Simulation summary

Compound	Symmetry	Case	Method	Remark	Result
SrLuF5	C2/c	-	BLYP	doubtful: it includes the strain energy of another functional's geometry	E_form -4.19 eV/atom
C10H8N2S2	P21/c	at p = 4 GPa	HSE06+D3	-	lattice parameter a 8.072 Å; b-axis length 6.190 Å; length of lattice vector c 8.633 Å; mass density 1.850 g/cm³; mean NN distance 1.232 Å; shortest S–neighbor distance in the first coordination shell 1.712 Å